DFT results

BeZnS2 (space group P-4m2); hybrid DFT (HSE06) (remark: doubtful: it includes the strain energy of another functional's geometry); energy relative to the composition-weighted average of ZnS and BeS in their F-43m forms 39.06 meV per atom